| compound | symmetry | method | result |
|---|---|---|---|
| TiVIr2 | P4/mmm, #123 | DFT-r2SCAN | reflection dip wavelength λ_dip 740 nm; minimum reflectance of the dip 52 % |
| Y5PuS6 | C2/m | DFT-r2SCAN | E_f -2.3 eV atom⁻¹ |
| MgGa2TeO6 | C2/c, #15 | r2SCAN shifted to the HSE06 gap | RI (long-wavelength limit) 1.98; optical permittivity ε_opt 3.94; n at 589 nm 2.03; optical birefringence (λ → ∞) 0.103; birefringence at 589 nm 0.116; Abbe's number 27 |
| CaFe3Si4O12 | C2, #5 | r2SCAN+U | d ln μ/d ln V of the magnetic moment μ 0.01; bulk modulus −V(∂P/∂V) 97.2 GPa |